Within r²SCAN, YScTe (P4/nmm, #129) is found to have an E_f of -1.0 eV per atom.

Within HSE06, a neutral Zr vacancy (V_{Zr}) in HfZr2B6 (P-31m, #162) (27-atom cell, chemical potentials of the pure elements) (remark: doubtful: it includes the strain energy of another functional's geometry) is found to have a defect formation energy of 6.2 eV.

Within LDA, the (100) surface of CaLa2Ni2 (Cmmm) (4.1 Å film) is found to have a density of electronic states g(E) within roughly 0.2 eV on either side of the Fermi level of 1.047 states/eV per atom.

Within r²SCAN-L, a Sb-for-Te substitution (Sb_{Te}) (site 1 of 3) in Pb3SnSeTe3 (R3m, #160) (1/12 substitution) (remark: doubtful: the cells may differ in a second way, such as a distortion that only some of them made, so their differences needn't come from the stated change) is found to have a computed maximum bandgap in the neighbourhood of the Fermi energy of 0.593 eV.

Within rev-vdW-DF2, an Au-for-Pd substitution (Au_{Pd}) (site 2 of 4) in Pd9Cu2Bi (P4/mmm, #123) (1/18 substitution) (remark: doubtful: it includes the strain energy of another functional's geometry) is found to have a ΔE_sub of -0.1 eV.

Within r²SCAN, ordered W0.4Mo0.6(110) (I4/mmm, #139) (4.4 Å thick film) is found to have a surface energy γ of 3.1 J m⁻².

Within PBEsol+DMFT, TiFeCoSn(110) (F-43m, #216) (6.3 Å thick film) is found to have a maximum dynamically screened moment of a d shell in the paramagnetic state of 1.909 μB, a largest instantaneous d-shell moment m_inst of 2.373 μB and a quasiparticle mass enhancement of 3.041.

BaSr2O3 (Immm, #71) was studied in rigid-ion Morse (force field), where its GH equals 36.21 GPa, its Young's modulus E in the Hill approximation equals 92.22 GPa, its isotropic Poisson ratio (VRH) equals 0.273, its speed of sound (longitudinal, polycrystalline) equals 4.609 km s⁻¹, its polycrystalline transverse sound velocity equals 2.574 km s⁻¹ and its Debye temperature from elastic constants equals 324.0 K.

A Zn-for-Cu substitution (Zn_{Cu}) in Pt7Cu (Fm-3m, #225) (1/4 substitution) was studied in SCAN+rVV10, where its density of electronic states g(E) within roughly 0.4 eV on either side of the Fermi level equals 1.006 states/eV per atom.

Within PBEsol, a neutral Mn-on-Li antisite defect (Mn_{Li}) in LiCu3MnSe4 (P-43m, #215) (supercell of 36 atoms) is found to have a density of electronic states g(E) within roughly 0.4 eV on either side of the Fermi level of 0.400 states/eV per atom, a spin polarisation near the Fermi level of 80.99 %, a total magnetic moment per cell of 18 μB and a maximum local spin moment of 3.861 μB.

Within PBEsol, a neutral P vacancy (V_{P}) in LiNi2P2 (I4/mmm, #139) (25-atom cell, chemical potentials of the pure elements) is found to have a defect formation energy of 2.7 eV.

V3Cr4W (Im-3m, #229) was studied in PBEsol, where its V/N equals 12 Å^3/atom.

Within PBEsol, HfTi3V6Mo4 (Cm) is found to have a density of electronic states g(E) within roughly 0.4 eV on either side of the Fermi level of 1.354 states/eV per atom and a ΔH_mix relative to Ti2V3Mo2 (R-3m) and Hf2V3Mo2 (R-3m) of 2.578 meV per atom.

Within MACE-MPA-0 (machine-learned potential), TiMoCu (P4/nmm) is found to have a lowest Γ-point phonon frequency excluding acoustic modes (imaginary reported as negative) of 96.12 cm^-1.

A neutral Fe-on-Mo antisite defect (Fe_{Mo}) in CsFeMo2O8 (P-3, #147) (supercell of 36 atoms) was studied in DD-r²SCANH (remark: not the ground state), where its computed maximum bandgap in the neighbourhood of the Fermi energy equals 4.258 eV, its computed energy of the lowest unoccupied state relative to the highest occupied state equals 4.258 eV, its total magnetic moment per cell equals 17 μB and its maximum local spin moment equals 4.252 μB.

Within SOGGA11, a vanadium-for-In substitution in chalcopyrite CuInS2 (I-42d, #122) (1/8 substitution) (remark: doubtful: it includes the strain energy of another functional's geometry) is found to have a ΔE_sub of -0.4 eV.

Within r²SCAN-L, a Cu-for-Ir substitution (Cu_{Ir}) in RuIrNi2Al4 (R-3m, #166) (1/4 substitution) is found to have a density of electronic states g(E) within roughly 0.4 eV on either side of the Fermi level of 0.449 states/eV per atom.

A free-standing 2D crystal of Hf4SnS10 (C2/m, #12) (1 monolayer) was studied in r²SCAN+D3(BJ), where its electron affinity equals 5.4 eV.

Within HSE06, a neutral Sr-on-Ca antisite in Sr3Ca2Sb3 (P63/mcm) (32-atom cell, from the pure elements) (remark: doubtful: it includes the strain energy of another functional's geometry) is found to have a defect formation energy of -0.1 eV.

A Li-for-Sn substitution (Li_{Sn}) in RhSn2 (I4/mcm, #140) (1/16 substitution) was studied in PBEsol, where its density of electronic states g(E) within roughly 0.4 eV on either side of the Fermi level equals 0.416 states/eV per atom.

An Al-for-Po substitution (Al_{Po}) in Cs2PoAt6 (Fm-3m, #225) (1/4 substitution) was studied in r²SCAN, where its a-axis lattice constant equals 12.16 angstrom, its average distance from the impurity site to the 6 nearest atoms equals 2.885 angstrom and its change in average atomic volume equals -2.625 %.

CuAuO2(10-10) (P63/mmc, #194) (5.2 Å thick film) was studied in HSE06, where its computed band gap Eg equals 0.0 eV.

A N-for-O substitution (N_{O}) (site 2 of 4) in IrBi3O7 (Cmcm, #63) (1/28 substitution) was studied in r²SCAN, where its a-axis lattice constant equals 7.644 angstrom, its unit-cell parameter b equals 10.84 angstrom, its unit-cell parameter c equals 7.462 angstrom, its average distance from the impurity site to the 2 nearest atoms equals 1.788 angstrom and its change in average atomic volume equals 0.470 %.

Ta3Mo(101) (P4/nmm, #129) (9.4 Å thick film) was studied in LDA, where its density of electronic states g(E) within roughly 0.2 eV on either side of the Fermi level equals 0.950 states/eV per atom.

Y2Ni2O5 (P42/m) was studied in HSE06, where its density equals 6.102 g cm⁻³, its average nearest-neighbor distance equals 1.983 angstrom, its a-axis lattice constant equals 6.239 angstrom, its unit-cell parameter c equals 5.247 angstrom and its average distance between Y and its 8 nearest neighbours equals 2.386 angstrom.

Within HSE06, MgNi6Ga8(10-11) (R-3, #148) (11.2 Å thick film) (remark: doubtful: it includes the strain energy of another functional's geometry) is found to have a surface energy γ of 1.7 J m⁻².

Within PET-OMat-S (machine-learned potential), a neutral As vacancy (site 1 of 3) in In4Al2P3As3 (Pmm2) (24-atom cell, from the pure elements) is found to have a defect formation energy of 2.7 eV.

Ba2CaAu3Sn4 (P-4m2, #115) was studied in r²SCAN, where its a-axis lattice constant equals 4.797 angstrom and its unit-cell parameter c equals 12.26 angstrom.

Ni2Zr3Ge4 (C2/m) was studied in HSEsol, where its density of electronic states g(E) within roughly 0.2 eV on either side of the Fermi level equals 0.350 states/eV per atom.

Within PBEsol, MgPd2Cu (Fm-3m) is found to have a lowest Γ-point phonon frequency excluding acoustic modes (imaginary reported as negative) of 146.2 cm^-1.

TaPt8 (I4/mmm) was studied in EAM (force field), where its V/N equals 15 Å^3/atom.

Within LDA, a neutral Zn vacancy (V_{Zn}) (site 2 of 2) in MgCdZn4O6 (P3, #143) (supercell of 36 atoms) is found to have a total magnetic moment per cell of 1.907 μB and a maximum local spin moment of 0.176 μB.